We ran harmonic transition-state theory on optB88-vdW//rev-vdW-DF2 on the reaction OH* → H* + O* on Co/Si-terminated CoSi(100) (remark: the same calculation in rev-vdW-DF2 missed its lab check on barriers) and found that its log10 of the forward rate constant in s⁻¹ (200 °C) is 2.0, its log10 of the forward rate constant in s⁻¹ (300 °C) is 3.9, its log10 of the forward rate constant in s⁻¹ (400 °C) is 5.3 and its log10 of the backward rate constant in s⁻¹ (300 °C, per site at unit coverages) is 4.5. When an O atom (bonded to 3 Ga; 3.26 Å from the defect) at an O vacancy (charge 0; the missing O was bonded to 3 Ga; nearest metals Ga at 1.1 Å, Ga at 1.7 Å, Ga at 2.6 Å, Ga at 3.1 Å and Ga at 3.5 Å) in amorphous Ga2O3 (a-Ga2O3) is calculated with r2SCAN (remark: not checked against measurements; a learned potential made the glass; with the core hole its sign may differ), the initial-state O 1s binding-energy shift (relative to its element's mean in the defect-free film) is 0.13 eV and the initial-state O 1s binding-energy shift (relative to the same atom without the defect) is -0.12 eV. When the MoOBr3 adsorbate on Mo(111) is calculated with r2SCAN+rVV10//rev-vdW-DF2 (remark: the same calculation in rev-vdW-DF2 missed its lab check on binding energies; some starts fell apart, so it may be short-lived), the harmonic free energy of adsorption at 10 Pa (200 °C) is -4.61 eV, the harmonic free energy of adsorption at 10 Pa (300 °C) is -4.31 eV and the harmonic free energy of adsorption at 10 Pa (400 °C) is -4.01 eV. When BuOH adsorbed on TiN(111), with a full layer of O in the places of the next N, and H on one O in three (intact molecule, surface coverage 1.08 nm^-2) is calculated with r2SCAN+rVV10 (remark: not checked against measurements; an idealized termination), the adsorption energy (negative if bound) is -0.97 eV. We ran ωB97M-V/SMD//B3LYP-D4 on the solution-phase reaction HCl + Y(OH)2(OYF(OH)(H2O))(H2O) → YFCl(OH)(H2O) + Y(OH)3(H2O) (H2O solvent) (in pure water, 1 M undissociated molecules, continuum solvation only) (remark: checked against only a few measurements) and found that its Gibbs energy of reaction at 25 °C is -37.7 kJ/mol and its electronic energy of reaction is -28.4 kJ/mol. We ran r2SCAN-D4//ωB97X-D3(BJ) on the gas-phase dissociative ionization e⁻ + BMe2(OMe) → BMe2 + OCH3⁺ (rearranged) + 2 e⁻ (remark: not checked against measurements) and found that its thermochemical threshold energy at 0 K is 12.91 eV. When the gas-phase dissociative ionization e⁻ + InEt3 → InEt2⁺ + C2H5 + 2 e⁻ is calculated with PBE0-D3(BJ)//ωB97X-D3(BJ) (remark: not checked against measurements), the thermochemical threshold energy at 0 K is 7.95 eV. When the Zn_{Al} defect in 2H-aluminum nitride (charge state -1, free-carrier scattering neglected, directionally averaged) is calculated with r2SCAN + T-matrix and Boltzmann transport (remark: this method missed its lab check on dopants that give free carriers; the defect's scattering is probably a little low), the threshold defect concentration (lowering the lattice thermal conductivity at 300 K by 10%) is 5e+18 cm⁻³ and the threshold defect concentration (lowering the lattice thermal conductivity at 300 K by 50%) is 9e+19 cm⁻³. When the ligand transfer F* + Si(CH3)4 → CH3* + SiF(CH3)3, which hands CH3 to a top Hf atom (originally bonded to 5 F and 1 O) on amorphous HfO2 film surface carrying 6.7 fluorine atoms per nm² (surface area of 1.19 nm² per cell) is calculated with transition-state theory on ωB97M-V//r2SCAN+rVV10 (remark: r2SCAN+rVV10 missed its lab check on barriers; one patch of a glass that a learned potential made; the surface is metastable, as it has a lower form), the log10 of the rate constant of crossing the barrier in s⁻¹ (from the adsorbed state, 150 °C) is -11.2, the log10 of the rate constant of crossing the barrier in s⁻¹ (from the adsorbed state, 250 °C) is -6.9 and the log10 of the rate constant of crossing the barrier in s⁻¹ (from the adsorbed state, 350 °C) is -3.9. We ran scalar-relativistic MP2 on the Se + Sn system (two neutral atoms in free space) (lowest-lying state found, central collision (b = 0), energy in the centre-of-mass frame) (remark: not checked against measurements) and found that its distance of closest approach (at 1 eV) is 1.799 Å, its distance of closest approach (at 3 eV) is 1.741 Å, its distance of closest approach (at 10 eV) is 1.609 Å, its distance of closest approach (at 30 eV) is 1.410 Å, its distance of closest approach (at 100 eV) is 1.142 Å and its distance of closest approach (at 300 eV) is 0.907 Å. We ran r2SCAN on one phosphorus atom captured by a single vacancy in copper (space group Fm-3m, #225) (phosphorus with 12 Cu in its first coordination shell) and found that its vibrational energy ħω of P in the fixed host (lowest of three modes) is 23 meV, its vibrational energy ħω of P in the fixed host (middle of three modes) is 23 meV and its vibrational energy ħω of P in the fixed host (highest of three modes) is 23 meV. When decohesion between adjacent (010) planes in titanium disilicide (space group Fddd, #70) (C54 phase, b < a < c, cleaved at the 1.20 Å interlayer spacing, both surfaces terminated by Ti and Si) is calculated with RPBE on rescaled r2SCAN geometries (remark: not checked against measurements), the relaxed work of separation (both faces together, in the 1×1 cell) is 3.79 J/m², the rigid work of separation (both faces together, unrelaxed) is 4.01 J/m² and the peak traction (in rigid separation, estimated at r2SCAN's peak opening) is 29.5 GPa. We ran LDA on layered hexagonal (held flat) GaN with Y on 33.3% of the cation sites (clamped to the wurtzite phase's (0001) plane at 0% biaxial strain, one quasi-random Ga32Y16N48 cell) (remark: not checked against measurements) and found that its lattice constant a is 3.367 Å and its lattice constant c is 5.085 Å. We ran r2SCAN on the 14 Zn atoms in amorphous 2:2:1 indium-gallium-zinc oxide (quenched structure 6, no defects) (remark: such values missed their lab check; a learned potential made the glass) and found that its mean size of the quadrupole coupling C_Q of ⁶⁷Zn (over all) is 20.4 MHz, its mean size of the quadrupole coupling C_Q of ⁶⁷Zn (over the 8 bonded to 4 O) is 19.9 MHz and its mean size of the quadrupole coupling C_Q of ⁶⁷Zn (over the 5 bonded to 5 O) is 22.1 MHz. We ran LAK ΔSCF on r2SCAN geometries on a-InGaZnO4 obtained at a quenching rate of 270 K ps⁻¹ (quenched structure 5, no defects) (remark: such values missed their lab check; a learned potential made the glass) and found that its change in the mean binding-energy difference O 1s less In 3d (relative to crystalline In2O3) is 0.06 eV, its change in the mean binding-energy difference O 1s less Ga 2p (relative to crystalline β-Ga2O3) is -0.36 eV and its change in the mean binding-energy difference O 1s less Zn 2p (relative to crystalline ZnO) is -0.29 eV. We ran r2SCAN+rVV10 on HfCl4/a-Si3N4 (4.3 NH2 nm⁻², 4.3 NH nm⁻²) (intact molecule, surface coverage 0.86 nm^-2) (remark: not checked against measurements; one small patch, and a learned potential made the glass; the surface is metastable, as it has a lower form) and found that its adsorption energy (negative if bound) is -2.07 eV. We ran optB88-vdW//r2SCAN+rVV10 on the reaction O-[C3H9Si]* + AlMe3 → O-AlMe2* + [C3H9Si]Me (AlMe3 = trimethylaluminium) at a full inhibitor layer of (dimethylamino)trimethylsilane (bound by SiMe3(NMe2) + H* → SiC3H9* + C2H7N; 2.8 per nm²), less one molecule per cell, on amorphous SiO2 surface bearing 4.1 OH groups per nm² (A = 1.45 nm² per cell) (remark: not checked against measurements; one patch of a glass that a learned potential made; the slab has a lower form) and found that its transition-state energy (relative to the separated reactants) is 1.15 eV, its activation barrier (from the adsorbed state) is 2.14 eV, its reaction energy (from the separated reactants to the adsorbed products) is -1.31 eV and its reaction energy (from the separated reactants to the separated products) is -0.70 eV. We ran B3LYP-D4/C-PCM with no outer waters on aqueous [RuF6]²⁻ (octahedral, triplet) and found that its highest harmonic wavenumber is 571 cm-1. When a suspended (110)-oriented film, 3.05 nm in thickness, of platinum (space group Fm-3m, #225) (22 monolayers) is calculated with RPBE on rescaled PBEsol geometries, the density of states at the Fermi level is 2.27 states/(eV atom). We ran rev-vdW-DF2 on CHCHC* → CCHC* + H* on Co(0001) (remark: this method missed its lab check) and found that its activation barrier from the adsorbed reactant is 0.62 eV. We ran r2SCAN on layered hexagonal (held flat) AlN with Sc on 16.7% of the cation sites, with the dopants confined to every second basal plane (stress-free, Al40Sc8N48 cell) (remark: the same calculation in HSE06 missed its lab check) and found that its calculated band gap (counting any defect levels) is 2.99 eV. We ran CCSD(T)//ωB97X-D3(BJ) on the gas-phase reaction e + MoH2Cl2 → MoH2Cl⁺ + Cl + 2e with rearrangement of the fragment ion (remark: not checked against measurements) and found that its thermochemical threshold energy at 0 K is 12.02 eV. We ran HSE06 on r2SCAN geometries on a Zn atom (neighbours O at 1.87, 1.94 and 1.95 Å; nearest metal Ga at 2.74 Å; 2.77 Å from the defect) at interstitial H (charge 0; as a hydroxyl; nearest metals Ga at 2.4 Å, Zn at 2.5 Å, Ga at 2.6 Å, Zn at 2.7 Å and Zn at 2.8 Å) in a-Ga-Zn-O (cation ratio Ga:Zn = 1:2) (remark: a learned potential made the glass; this form is never the stable one in HSE06) and found that its net s spin on the atom (in its PAW sphere) is 0.019 electrons, its net p spin on the atom (in its PAW sphere) is 0.030 electrons and its net d spin on the atom (in its PAW sphere) is 0.018 electrons. We ran TASK on r2SCAN geometries on SiC (polytype 3C, space group F-43m, dopant Te, Si-site dopant occupancy 3.12%, concentration 1.5×10²¹ cm⁻³) (neutral dopants in a periodic supercell, lattice constants fixed at the undoped r2SCAN values, -43m site symmetry, without SOC) (remark: not checked against measurements; another form is close in energy, and other methods may prefer it) and found that its band velocity relative to the undoped band's (corrected for the array's band folding, at the Fermi surface) is 0.96, its spectral weight kept by the unfolded band (at the Fermi surface) is 85 %, its share of the band on Te (at the Fermi surface) is 18 % and its share of the band on the replaced atom before doping (at the Fermi surface) is 2.2 %. We ran ωB97M-V/SMD//B3LYP-D4 on Si–Si bond rupture in aqueous medium with OH⁻ as the etching species (silicon represented by the cluster SiF3–SiH3) (extra explicit waters: 3, etchant: 1 M, mechanism: associative) (remark: this method missed its lab check; no saddle was found, so a constrained structure stands in for it) and found that its Gibbs energy of the first transition state relative to the separated reactants (Si-O forms, 25 °C) is 41.1 kJ/mol. We ran r2SCAN on an O atom (bonded to 2 In and 2 Zn; 2.94 Å from the defect) at interstitial H (charge -1; as a hydroxyl; nearest metals Zn at 2.4 Å, Zn at 2.4 Å, Zn at 2.5 Å, In at 2.7 Å and In at 3.0 Å) in amorphous In-Zn oxide (In:Zn = 1:1) (remark: not checked against measurements; a learned potential made the glass; it may ionize in a larger cell; metals trap two of the electrons, and in HSE06 such forms are almost never as stable as charge +1; without the cell's charged background, about 0.2 eV higher per unit of positive charge; with the core hole its sign may differ) and found that its initial-state O 1s binding-energy shift (relative to its element's mean in the defect-free film) is -0.27 eV and its initial-state O 1s binding-energy shift (relative to the same atom without the defect) is -0.09 eV. When the 180° domain wall on (010) in polar orthorhombic (Pca21) ZrO2 (with the tetragonal pattern reversed and the polar layers shifted by half a cell, at -3% biaxial strain across the polar axis) is calculated with r2SCAN+rVV10, the mean bond length of Zr (inside a domain) is 2.135 Å, the mean bond length of Zr (at the wall) is 2.171 Å and the mean bond length of Zr (at the moving wall's transition state) is 2.171 Å. We ran LAK on r2SCAN geometries on an In atom (bonded to 6 O; 2.63 Å from the defect) at interstitial H (charge +1; as a hydroxyl; nearest metals Ga at 2.4 Å, Ga at 2.5 Å, In at 2.5 Å, In at 2.6 Å and Ga at 3.1 Å) in a-In-Ga-O (cation ratio In:Ga = 1:1) (remark: such values missed their lab check, which had only other elements; a learned potential made the glass) and found that its quadrupole coupling C_Q of ¹¹⁵In is -247 MHz. When the addition WO2Cl2(g) + Si2H6(g) → WO(SiH3O)(SiH3)Cl2(g) is calculated with ωB97M-V//ωB97X-D3(BJ) (remark: not checked against measurements), the reaction enthalpy at 298 K is -76.1 kJ/mol, the Gibbs energy of reaction at 100 °C and 1 bar is -19.1 kJ/mol, the Gibbs energy of reaction at 200 °C and 1 bar is -3.0 kJ/mol, the Gibbs energy of reaction at 300 °C and 1 bar is 13.2 kJ/mol and the Gibbs energy of reaction at 400 °C and 1 bar is 29.2 kJ/mol. When a perovskite-type SrTiO3/CaZrO3 superlattice with (111) interfaces (period of 1 + 1 cation planes, relaxed to zero stress) is calculated with HSE06 on r2SCAN+rVV10 geometries (remark: not checked against measurements), the energy relative to 0.5 perovskite SrTiO3 + 0.5 perovskite CaZrO3 is 123.5 meV per formula unit. We ran HSE06 on the C_{i} defect in zinc-blende SiGe (an ordered alloy, charge -1, spin 1/2, about Cs symmetry, nucleus: Ge with 4 Si at 2.42 to 2.51 Å, 3.45 Å from the atom with the most spin) (remark: the isotropic part lacks core polarization) and found that its isotropic ⁷³Ge hyperfine coupling a is -37.2 MHz and its axial ⁷³Ge hyperfine coupling b (A∥ = a + 2b) is 1.05 MHz. When the reaction OH(surface) + HBr(g) → Br(surface) + H2O(g) on wurtzite ZnO(0001), hydroxylated at 5.6 bridging OH per nm², with Br substituted for 5.5 OH per nm² (surface area of 1.08 nm² per cell) is calculated with HSE06//r2SCAN+rVV10 (remark: not checked against measurements; the polar slab has an unscreened field), the mean reaction energy (from zero up to this coverage) is -1.13 eV and the mean reaction energy (from 3.7 per nm² up to this coverage) is -0.79 eV.